First-principles data

amorphous In-Zn oxide (In:Zn = 1:1), O atom (neighbours Zn at 1.97 Å (which has 4 O), In at 2.09 Å (4 O), In at 2.16 Å (6 O), Zn at 2.23 Å (4 O); 2.84 Å from the defect) at an O vacancy (charge 0; the missing O was bonded to 3 In; nearest metals In at 2.0 Å, In at 2.3 Å, In at 2.6 Å, Zn at 3.2 Å and Zn at 3.3 Å), 1 eV broadening, energy scale calibrated to ZnO's measured peak by LAK with a full core hole on r2SCAN geometries (remark: such values missed their lab check; a learned potential made the glass; it may ionize in a larger cell) -> X-ray absorption onset E_onset at the O K edge (0.25 Mb criterion) 531.15 eV, spectral centroid E_c of the oxygen K-edge absorption in the range 528 to 548 eV 538.45 eV, O K-edge XAS peak position (1st of 4 peaks) 534.4 eV, E_peak (O K-edge XAS, 2nd of 4 peaks) 540.3 eV, energy of the 3rd of 4 absorption maxima at the oxygen K edge 544.4 eV, location of the 4th of 4 maxima in the O K-edge absorption cross-section 547.1 eV